DFT results

- triclinic Sr3Ca5Mn5Ti3O24 (space group P1, no. 1): r²SCAN+U elastic constant (C11) 333 GPa, elastic constant (C12) 124 GPa, elastic constant (C13) 121 GPa, elastic constant (C22) 322 GPa, elastic constant (C23) 117 GPa, elastic constant (C33) 315 GPa